MnPd$_{2}$PtO$_{6}$ (space group Cmmm), -0.75% biaxial strain in the (001) plane by GGA-PBEsol -> density of states within about 0.2 eV of the Fermi level 0.386 states/eV per atom, spin polarisation near the Fermi level -37.10 %, largest spin moment on one atom 3.489 μB, energy relative to the unstrained cell 0.603 meV/atom, mean in-plane stress, positive in tension -1.259 GPa
Nb$_{3}$Mo$_{3}$CuAl (space group R3) by r2SCAN+SOC -> density of states within about 0.2 eV of the Fermi level 1.021 states/eV per atom
Cr3Si-type Nb$_{3}$Rh, +0.5% uniaxial strain along [110] by r2SCAN meta-GGA -> density of states within about 0.2 eV of the Fermi level 0.658 states/eV per atom, energy relative to the unstrained cell 0.277 meV/atom, uniaxial stress, positive in tension 1.063 GPa
YZn$_{3}$Ga$_{4}$ (space group P4/mmm) by r2SCAN-L -> density of states within about 0.2 eV of the Fermi level 0.181 states/eV per atom
CGe$_{2}$Si$_{2}$ (space group R3m) by HISS -> density of states within about 0.2 eV of the Fermi level 0.050 states/eV per atom
Ba$_{2}$AlAu (space group P3m1), on the lattice of Ba2MgAu by GGA-PBEsol -> density of states within about 0.2 eV of the Fermi level 1.198 states/eV per atom, mean Fermi velocity 2.426 10⁵ m/s, Drude plasma energy (mean over directions) 2.462 eV, Drude plasma energy (in the basal plane) 2.671 eV, Drude plasma energy (along c) 1.980 eV, resistivity times mean free path, ρλ (mean over directions) 23.04 10⁻¹⁶ Ω m²
TaMo$_{8}$ (space group I4/mmm), at 4.5 GPa by optB88-vdW -> density of states within about 0.2 eV of the Fermi level 0.545 states/eV per atom
Zr$_{3}$Te$_{5}$Se (space group R3), on the lattice of Pt3Te5Se by vdW-DF-cx -> density of states within about 0.2 eV of the Fermi level 0.458 states/eV per atom